1. a 2-atom Ir cluster on Si(100)-(2×1), with one Cl on each dimer atom, lowest form found, including any reaction with the surface: DFT (PBEsol) (remark: the same calculation in r2SCAN+rVV10 missed its lab check; may include a change of the surface itself; an atom lies within the surface; it reacts with the surface, and a lower structure may well be missing) formation energy per metal atom (reference: bulk metal) 1.30 eV, energy released per atom on forming the adsorbed cluster from free gas-phase atoms (positive if exothermic) 7.08 eV